Co4Ga3Ge (space group P4/mmm) / r²SCAN / unscreened plasma energy of the conduction electrons 4.49 eV / smallest eigenvalue of the unscreened plasma frequency tensor 2.97 eV / α<sub>s</sub> (opaque sample) 47 % / visible transmittance T<sub>vis</sub> at a film thickness of 10 nm 31 % / average imaginary part of the interband relative permittivity (800–2500 nm) 24
Dy<sub>9</sub>Sb<sub>5</sub>O<sub>5</sub> (space group P4/n) / r²SCAN / unscreened plasma energy of the conduction electrons 2.34 eV / smallest eigenvalue of the unscreened plasma frequency tensor 1.08 eV / lowest plasmon energy 1.09 eV / spectral width of the transmission window above the plasmon 0.00 eV / α<sub>s</sub> (opaque sample) 66 % / visible transmittance T<sub>vis</sub> at a film thickness of 10 nm 46 %
Laves phase CsBi<sub>2</sub> (space group Fd-3m) / r2SCAN+rVV10 / unscreened plasma energy of the conduction electrons 6.06 eV / lowest plasmon energy 9.24 eV / LSPR quality factor −ε′/ε″ (λ = 633 nm) 3.9 / α<sub>s</sub> (opaque sample) 18 % / visible transmittance T<sub>vis</sub> at a film thickness of 10 nm 63 % / average imaginary part of the interband relative permittivity (800–2500 nm) 28
Hf<sub>6</sub>RuSb<sub>2</sub> (space group P-62m) / r²SCAN / unscreened plasma energy of the conduction electrons 3.24 eV / smallest eigenvalue of the unscreened plasma frequency tensor 1.78 eV / lowest plasmon energy 18.36 eV / α<sub>s</sub> (opaque sample) 44 % / visible transmittance T<sub>vis</sub> at a film thickness of 10 nm 23 % / spectral extent of optical hyperbolicity 0.00 eV